bare monoclinic-phase HfO2 (-111) substrate, Cl atom (in C2H6ClSi; bonded to Si, and to Hf of the surface) of reacted SiMe2Cl2 (split into C2H6ClSi (on Hf and O) and Cl (on Hf)), at a coverage of 0.76/nm² / PBEsol ΔSCF on r2SCAN+rVV10 geometries (remark: its lab check passed, but had no case like this; other products may be lower) / core-level Cl 2p3/2 binding energy (from the vacuum level of the adsorbate-free surface, calibrated to one measured line) 205.22 eV